According to PBEsol, the (010) face of Ti2Hf3C2N3 (Imm2) (4.5 Å slab) has a work function of 2.64 eV.